Si dangling bond (backed by three Si) with added S near the interface of SiO2 on Si0.75Ge0.25(001) strained to Si, 0.8 Å into the Si0.75Ge0.25 from interface 2 / HISS (remark: one site in one model; one charge is only metastable; a lower structure may be missing; the passivant also bonds to other atoms; the defect moves or rebonds away from this site; a nearby site is lower; its depth differs with its charge; the same calculation in HSE06 missed its lab check) / transition level above valence band of Si0.75Ge0.25 (0/-1) 1.59 eV
C on Si's site with added H near the interface of pseudomorphic Si0.75Ge0.25 on Si(001), 3.4 Å into the Si from interface 1 / r²SCAN (remark: one site in one model; one charge is only metastable; the same calculation in HSE06 missed its lab check) / transition level above valence band of Si0.75Ge0.25 (+1/0) -0.25 eV / transition level above valence band of Si0.75Ge0.25 (0/-1) 0.53 eV
B substituting for Si near the interface of HfO2/SiO2 on Si0.75Ge0.25(001) pseudomorphically strained to Si, 0.0 Å into the Si0.75Ge0.25 from interface 1, the upper (001) face of Si0.75Ge0.25 against SiO2 / HSE06 (remark: one site in one model; one charge is only metastable; includes a wider rearrangement of the stack; this method missed its lab check) / transition level above valence band of Si0.75Ge0.25 (+1/0) -1.01 eV